Calculated properties

Within HSE06, Au replacing Ca (Au_Ca) in K2NiF4-type Ca2SiO4 (sublattice concentration 1/10) (remark: doubtful: it includes the strain energy of another functional's geometry) is found to have a substitutional energy of 8.97 eV.